Calculated properties

[r²SCAN] orthorhombic Ag4Si2Y [Cmmm]: nearest neighbours (Si–Si) = 2.29 Å, nearest neighbours (Ag–Si) = 2.56 Å, nearest neighbours (Y–Si) = 3.13 Å
[r²SCAN] monoclinic Ba2BiGdO6 [C2/m]: nearest neighbours (Bi–O) = 2.10 Å, nearest neighbours (Gd–O) = 2.26 Å, nearest neighbours (Ba–O) = 2.73 Å
[r²SCAN] Pt2AlSn [P21/m]: nearest neighbours (Pt–Al) = 2.55 Å, nearest neighbours (Pt–Sn) = 2.76 Å
[r²SCAN] tetragonal CoNiZn6 [I4/mmm]: nearest neighbours (Co–Zn) = 2.49 Å, nearest neighbours (Ni–Zn) = 2.49 Å, nearest neighbours (Zn–Zn) = 2.62 Å
[r²SCAN] monoclinic C2SeTh2 [C2/c]: nearest neighbours (C–C) = 1.41 Å, nearest neighbours (Th–C) = 2.31 Å, nearest neighbours (Th–Se) = 3.10 Å
[r²SCAN] SrCu5Al7 [Imm2]: nearest neighbours (Cu–Al) = 2.52 Å, nearest neighbours (Cu–Cu) = 2.54 Å, nearest neighbours (Al–Al) = 2.63 Å, nearest neighbours (Sr–Al) = 3.03 Å
[r²SCAN] orthorhombic Au2CaY [Amm2]: nearest neighbours (Ca–Au) = 2.99 Å, nearest neighbours (Au–Au) = 3.00 Å, nearest neighbours (Y–Au) = 3.05 Å
[r²SCAN] SrMg2Au2Zn2 [R-3m]: nearest neighbours (Au–Zn) = 2.62 Å, nearest neighbours (Mg–Au) = 2.76 Å, nearest neighbours (Sr–Mg) = 3.41 Å
[r²SCAN] tetragonal AgCCoSc2 [P4/mmm]: nearest neighbours (Co–C) = 1.80 Å, nearest neighbours (Sc–C) = 2.31 Å, nearest neighbours (Sc–Ag) = 2.93 Å
[r²SCAN] cubic Pd4SrY [F-43m]: nearest neighbours (Pd–Pd) = 2.73 Å, nearest neighbours (Sr–Pd) = 3.21 Å, nearest neighbours (Y–Pd) = 3.21 Å
[r²SCAN+rVV10] triclinic CsS2SeV [P-1]: nearest neighbours (V–S) = 2.20 Å, nearest neighbours (Se–Se) = 2.44 Å, nearest neighbours (Cs–S) = 3.43 Å
[r²SCAN+rVV10] monoclinic C6H20Cl4N4 [C2/m]: nearest neighbours (H–N) = 1.04 Å, nearest neighbours (C–H) = 1.09 Å, nearest neighbours (C–C) = 1.34 Å, nearest neighbours (H–Cl) = 2.14 Å
[r²SCAN] tetragonal CrGeIr2 [I4/mmm]: nearest neighbours (Ir–Cr) = 2.66 Å, nearest neighbours (Ir–Ge) = 2.66 Å
[r²SCAN] Sc2Hf2Zr5 [C2/m]: nearest neighbours (Hf–Zr) = 3.12 Å, nearest neighbours (Zr–Zr) = 3.15 Å, nearest neighbours (Sc–Zr) = 3.20 Å
[r²SCAN] CsReF8 [P4/nmm]: nearest neighbours (Re–F) = 1.89 Å, nearest neighbours (Cs–F) = 3.16 Å
[r²SCAN+U] CsPb2NpCl8 [P-1]: nearest neighbours (Pb–Cl) = 2.69 Å, nearest neighbours (Np–Cl) = 2.75 Å, nearest neighbours (Cs–Cl) = 3.37 Å
[r²SCAN+rVV10] triclinic C17H16N2O3 [P-1]: nearest neighbours (H–N) = 1.01 Å, nearest neighbours (C–H) = 1.08 Å, nearest neighbours (O–N) = 1.23 Å, nearest neighbours (C–C) = 1.38 Å, nearest neighbours (C–N) = 1.38 Å, nearest neighbours (C–O) = 1.43 Å
[r²SCAN+U] Cr2VO6 [Pbcn]: nearest neighbours (V–O) = 1.79 Å, nearest neighbours (Cr–O) = 1.88 Å
[r²SCAN] rhombohedral CaEu2O8V2 [R-3m]: nearest neighbours (V–O) = 1.68 Å, nearest neighbours (Eu–O) = 2.31 Å, nearest neighbours (Ca–O) = 2.51 Å
[r²SCAN] tetragonal AsCu3Pd4 [I4/mmm]: nearest neighbours (Pd–Cu) = 2.60 Å, nearest neighbours (Pd–As) = 2.61 Å
[r²SCAN] monoclinic Ga3RuZr3 [C2/m]: nearest neighbours (Ru–Ga) = 2.42 Å, nearest neighbours (Ga–Ga) = 2.48 Å, nearest neighbours (Zr–Ga) = 2.80 Å
[r²SCAN+rVV10] orthorhombic Ag2AlSe4Sr [I222]: nearest neighbours (Al–Se) = 2.38 Å, nearest neighbours (Ag–Se) = 2.57 Å, nearest neighbours (Sr–Se) = 3.25 Å
[r²SCAN+U] Ba7CuFe6F34 [C2/m]: nearest neighbours (Cu–F) = 1.85 Å, nearest neighbours (Fe–F) = 1.91 Å, nearest neighbours (Ba–F) = 2.59 Å
[r²SCAN] V12PdSn3 [Pmmm]: nearest neighbours (V–V) = 2.34 Å, nearest neighbours (V–Pd) = 2.69 Å, nearest neighbours (V–Sn) = 2.75 Å
[r²SCAN] Sr4PtN [C2/c]: nearest neighbours (Sr–N) = 2.58 Å, nearest neighbours (Sr–Pt) = 3.02 Å
[r²SCAN+rVV10] monoclinic C10H10AuN2O2S8 [P21/c]: nearest neighbours (H–O) = 0.97 Å, nearest neighbours (H–C) = 1.09 Å, nearest neighbours (N–C) = 1.36 Å, nearest neighbours (C–C) = 1.38 Å, nearest neighbours (C–S) = 1.65 Å, nearest neighbours (Au–S) = 2.33 Å
[r²SCAN] orthorhombic Ni3Rh2Y [Cmmm]: nearest neighbours (Ni–Ni) = 2.39 Å, nearest neighbours (Ni–Rh) = 2.48 Å, nearest neighbours (Y–Ni) = 2.91 Å
[r²SCAN] tetragonal InMg12Sn3 [P4/mmm]: nearest neighbours (Mg–In) = 3.15 Å, nearest neighbours (Mg–Mg) = 3.15 Å, nearest neighbours (Mg–Sn) = 3.15 Å
[r²SCAN+rVV10] tetragonal BBr17Cs4Zr6 [P-421m]: nearest neighbours (Zr–B) = 2.33 Å, nearest neighbours (Zr–Br) = 2.68 Å, nearest neighbours (Cs–Br) = 3.37 Å
[r²SCAN] rhombohedral O14SnTi3Y4 [R-3m]: nearest neighbours (Ti–O) = 1.96 Å, nearest neighbours (Sn–O) = 2.05 Å, nearest neighbours (Y–O) = 2.18 Å
[r²SCAN] monoclinic AlIn2MnS6 [C2/c]: nearest neighbours (Mn–S) = 2.36 Å, nearest neighbours (Al–S) = 2.38 Å, nearest neighbours (In–S) = 2.44 Å
[r²SCAN+rVV10] hexagonal AgAsBa [P63/mmc]: nearest neighbours (Ag–As) = 2.66 Å, nearest neighbours (Ba–Ag) = 3.47 Å